First-principles data

- amorphous SiO2 with 4.1 OH per nm², reaction [C6H4N3]* + HfCp(NMe2)3 → NMe2* + [C6H4N3]Hf(C5H5)(NMe2)2 (HfCp(NMe2)3 = (cyclopentadienyl)tris(dimethylamido)hafnium) at a full inhibitor layer of benzotriazole (bound by benzotriazole + OH* → C6H4N3* + H2O; 2.1 per nm²), less one molecule per cell,, 1.45 nm² cell: optB88-vdW//r²SCAN+rVV10 (remark: not checked against measurements; an unconfirmed saddle; one patch of a glass that a learned potential made; the reference layer relaxed to a lower form; the slab has a lower form) transition-state energy (relative to the separated reactants) -0.41 eV, activation barrier (from the adsorbed state) 0.85 eV
- clean Ru(0001), reaction Hf(NO3)4 → HfN4O12* (with its ring open) at a full inhibitor layer of acetic acid (bound by AcOH → C2H3O2* + ½ H2; 7.6 per nm²), less one molecule per cell,, 1.57 nm² cell: rev-vdW-DF2//r²SCAN+rVV10 (remark: not checked against measurements; the top may be a constrained point on the way into the layer) transition-state energy (relative to the separated reactants) -0.01 eV
- a-Si3N4 with 4.3 NH2/nm² and 4.3 NH/nm², reaction [C5H7O2]* + Ru(EtCp)(NC4H4) → EtCp* + [C5H7O2]Ru(NC4H4) (Ru(EtCp)(NC4H4) = (ethylcyclopentadienyl)(pyrrolyl)ruthenium) at a full inhibitor layer of acetylacetone (enol) (bound by Hacac + NH2* → C5H7O2* + NH3; 3.4 per nm²), 1.16 nm² cell: ωB97M-V//r²SCAN+rVV10 (remark: not checked against measurements; from a constrained structure, not a true saddle; its edge-sharing tetrahedra may be unusually reactive; one patch of a glass that a learned potential made; the slab has a lower form) transition-state energy (relative to the separated reactants) 6.98 eV, activation barrier (from the adsorbed state) 7.81 eV
- non-crystalline Al2O3 with 7.2 surface OH groups per square nanometer, reaction MoCl5 → MoCl4* + Cl* at a full inhibitor layer of pyrrole (bound by pyrrole + OH* → C4H4N* + H2O; 2.7 per nm²), 1.11 nm² cell: optB88-vdW//r²SCAN+rVV10 (remark: not checked against measurements; one patch of a glass that a learned potential made; the slab has a lower form) transition-state energy (relative to the separated reactants) -0.55 eV, activation barrier (from the adsorbed state) 0.99 eV, shift of the transition-state energy by the inhibitor (inhibited less uninhibited surface, each at its best site) 1.03 eV, reaction energy (from the separated reactants to the adsorbed products) -0.89 eV
- bare W(110), reaction HfCp(NMe2)3 → C11H22HfN3* + H* (by C-H scission; HfCp(NMe2)3 = (cyclopentadienyl)tris(dimethylamido)hafnium) at a full inhibitor layer of 3-hexyne (bound by hexyne → C6H9* + ½ H2; 3.4 per nm²), 1.48 nm² cell: r²SCAN+rVV10 (remark: not checked against measurements) transition-state energy (relative to the separated reactants) 1.83 eV, activation barrier (from the adsorbed state) 2.66 eV, shift of the transition-state energy by the inhibitor (inhibited less uninhibited surface, each at its best site) 5.05 eV